r2SCAN gives CuIn5S8 [F-43m] a net moment of 0.0 μB per atom. PBE0 gives Sr3CaHf4O12 [Pm] a band gap by PBE0 of 6.66 eV. r2SCAN predicts that cubic antiperovskite La3AlN has an energy of the cheapest swap of two unlike atoms of 3.75 eV. r2SCAN+rVV10 predicts that ordered As2Te1.5Se1.5 [Cm] has a net moment of 0.0 μB per atom.